Q: What does r²SCAN+D3(BJ)-ATM give for CsKAg$_{2}$ZrS$_{4}$ in P2 ((010) biaxial strain, ε = +2.4%)?
A: The computed smallest valence-to-conduction band gap at the same k-point is 2.800 eV.